With DFT (PBEsol), we obtain for SiSn [Fm-3m] (remark: doubtful: it includes the strain energy of another functional's geometry) an energy per atom referenced to the Amm2 structure of 4.01 meV per atom.
With DFT-LDA, we obtain for rubidium tantalate [R3m] an energy per atom referenced to the Amm2 structure of 0.01 meV per atom.
With DFT (PBEsol), we obtain for Sr2ZrSnO6 [I4/m] an energy per atom referenced to the Amm2 structure of -50.16 meV per atom.
Calculations on BaCaZr2O6 [Imm2] with MACE-MPA-0 (machine-learned potential) yield an energy per atom referenced to the Amm2 structure of -33.07 meV per atom.
Calculations on rhombohedral barium metatitanate [R3m] with DFT-LDA (remark: doubtful: it includes the strain energy of another functional's geometry) yield an energy per atom referenced to the Amm2 structure of -0.64 meV per atom.
With vdW-DF-C09, we obtain for Sr2ZrHfO6 [I4/m] (remark: doubtful: it includes the strain energy of another functional's geometry) an energy per atom referenced to the Amm2 structure of -39.02 meV per atom.